| formula | symmetry | case | method | remark | ²⁹Si isotropic hf coupling (Axx + Ayy + Azz)/3 [MHz] | A_dip(²⁹Si) (A∥ = A_iso + 2A_dip) [MHz] |
|---|---|---|---|---|---|---|
| 3C-SiC | F-43m | Pt on Si's site, 3C polytype, charge -1, spin 3/2, about Td symmetry, nucleus: Si with 4 C at 1.85 to 1.90 Å, 3.1 Å from the atom with the most spin, mean of 12 alike | HSE06 | the isotropic part lacks core polarization | -0.13 | -0.21 |
| diamond cubic Si | - | substitutional Be atom, charge -1, spin 1/2, about Cs symmetry, nucleus: Si with 4 Si at 2.36 to 2.38 Å, 5.78 Å from the atom with the most spin, mean of 2 alike | HSE06 | probably depends on the cell's size; the isotropic part lacks core polarization | -12.0 | -5.16 |